DFT results

r²SCAN predicts that BiLa6O12 (R-3) has a Bi–O nearest-neighbor distance of 2.13 Å and a La–O nearest-neighbor distance of 2.36 Å.
r²SCAN gives Ba2Ca2Mg15 (R-3m) an imaginary part of the interband dielectric function at 3 eV of 4.5 and an imaginary part of the interband dielectric function at 5 eV of 1.7.